{"compound": "Sr2Ag(AsO4)2", "space_group": "C2/m", "system": "(001) surface, ending in O over O and Sr", "method": "r2SCAN", "site-projected magnetic moment of the outermost Ag atoms [Bohr magnetons]": 0.45}
{"compound": "NbRu", "space_group": "P4/mmm", "system": "(110) surface, ending in NbRu over NbRu", "method": "r2SCAN", "site-projected magnetic moment of the outermost Ru atoms [Bohr magnetons]": 0.00}
{"compound": "Sr2Ni(PO4)2", "space_group": "P21/c", "system": "(100) surface, ending in half a plane of Sr2O2 over PO", "method": "r2SCAN+U", "site-projected magnetic moment of the outermost Ni atoms [Bohr magnetons]": 1.67}
{"compound": "Co-Pt compound CoPt8", "space_group": "I4/mmm", "system": "(100) slab, terminated by 3 Pt over CoPt2", "method": "r2SCAN", "site-projected magnetic moment of the outermost Co atoms [Bohr magnetons]": 2.37}
{"compound": "Cu2Te2O5Cl2", "space_group": "P-4", "system": "(001) slab, terminated by Cu2O2 over 2 Cl", "method": "r2SCAN", "site-projected magnetic moment of the outermost Cu atoms [Bohr magnetons]": 0.64}
{"compound": "AgMnS2", "space_group": "C2/m", "system": "(10-1) surface, ending in S over AgMn", "method": "r2SCAN", "site-projected magnetic moment of the outermost Mn atoms [Bohr magnetons]": 3.91}
{"compound": "EuSn3", "space_group": "Pm-3m", "system": "(100) surface, ending in half a plane of EuSn over 2 Sn", "method": "r2SCAN", "site-projected magnetic moment of the outermost Eu atoms [Bohr magnetons]": 6.94}
{"compound": "La4CuO7 (lanthanum copper oxide)", "space_group": "C2/m", "system": "(010) slab, terminated by La4CuO7 over La4CuO7", "method": "r2SCAN", "site-projected magnetic moment of the outermost Cu atoms [Bohr magnetons]": 0.35}
{"compound": "Co3Pt5", "space_group": "Cmmm", "system": "(221) surface, ending in Co3Pt5 over Co3Pt5", "method": "r2SCAN", "site-projected magnetic moment of the outermost Pt atoms [Bohr magnetons]": 0.30, "site-projected magnetic moment of the outermost Co atoms [Bohr magnetons]": 2.25}
{"compound": "U-Rh-Ga compound URhGa5", "space_group": "P4/mmm", "system": "(112) slab, terminated by 2 Ga over URhGa", "method": "r2SCAN", "site-projected magnetic moment of the outermost U atoms [Bohr magnetons]": 2.41}
{"compound": "Fe-Pt-Zn compound FePt2Zn", "space_group": "P4/mmm", "system": "(001) slab, terminated by half a layer of Zn over Pt", "method": "r2SCAN", "site-projected magnetic moment of the outermost Fe atoms [Bohr magnetons]": 3.36}
{"compound": "C3H8Cl5N2NaO2Os", "space_group": "P-1", "system": "(001) surface, ending in H over C, H, half a plane of C, half a plane of H, half a plane of C, N, N and H", "method": "r2SCAN+rVV10", "site-projected magnetic moment of the outermost Os atoms [Bohr magnetons]": 0.96}
{"compound": "La3NiWO6S3", "space_group": "P6_3/m", "system": "(11-20) slab, terminated by half a layer of La over S", "method": "r2SCAN", "site-projected magnetic moment of the outermost Ni atoms [Bohr magnetons]": 0.73}
{"compound": "EuAl2Ge2 (europium aluminum germanide)", "space_group": "P-3m1", "system": "(0001) slab, terminated by Al over Ge", "method": "r2SCAN", "site-projected magnetic moment of the outermost Eu atoms [Bohr magnetons]": 6.79}
{"compound": "FeVMoO7", "space_group": "P-1", "system": "(010) surface, ending in O over FeO4", "method": "r2SCAN+U", "site-projected magnetic moment of the outermost Fe atoms [Bohr magnetons]": 3.90}
{"compound": "FeSiO3", "space_group": "C2/c", "system": "(110) slab, terminated by O over Fe", "method": "r2SCAN+U", "site-projected magnetic moment of the outermost Fe atoms [Bohr magnetons]": 3.30}